First-principles data

heavily doped SiGe (F-43m) with 3.7% substitution of Ge by Al ([Al] = 8.7×10²⁰ cm⁻³), non-SOC calculation, ordered alloy host at its undoped r2SCAN lattice constants, periodic neutral impurity array; TASK on r2SCAN geometries (remark: not checked against measurements); Fermi level position below the valence band maximum of the undoped host at the same hole concentration with a jellium background: 0.364 eV
gas-phase reaction Bi(NEtMe)3 + H2O → Bi(NEtMe)2(OH) + HNEtMe; PBE0-D3(BJ) (remark: not checked against measurements); 298 K reaction enthalpy: -23.1 kJ/mol; ΔS of reaction at T = 298 K and p = 1 bar: 43 J/(mol K)
low-density a-InGaZnO₄ (ρ = 5.24 g/cm³), O atom (bonded to 2 Ga and 1 Zn; 2.84 Å from the defect) at interstitial H (charge -1; as a hydroxyl; nearest metals Zn at 2.6 Å, In at 2.7 Å, In at 2.7 Å, Ga at 3.0 Å and Ga at 3.3 Å); r²SCAN (remark: such values missed their lab check; a learned potential made the glass; metals trap two of the electrons, and in HSE06 such forms are almost never as stable as charge +1; includes a lasting rearrangement of the glass); ¹⁷O QCC (C_Q): 5.25 MHz; EFG tensor asymmetry: 0.57
α-Al₂O₃ (0001) (hydroxylated, bridging OH: 15.3 nm⁻²), O atom (in C8H8O2Ru; bonded to C; one of 2 alike) of the adsorbed product of the step Ru(chd)(CO)3 → Ru(chd)(CO)2* + CO (chd = 1,3-cyclohexadiene), coverage 0.73 × 10¹⁴ cm⁻²; r2SCAN+rVV10 (remark: the product may have lower forms); length of the O–C bond: 1.16 angstrom; perpendicular height above the outermost heavy atom of the adsorbate-free substrate: 2.8 angstrom